DFT results

Q: What does DFT-PBEsol give for N on S's site next to P on S's site in 2H-MoS2 [P63/mmc] (2H polytype, at the measured lattice, charge 0, C3v symmetry) (remark: the structure may be metastable in r2SCAN)?
A: The mean distance from N to 3 Mo neighbours (for the defect's N) is 2.002 Å and the bond length P-N (at the defect) is 2.004 Å.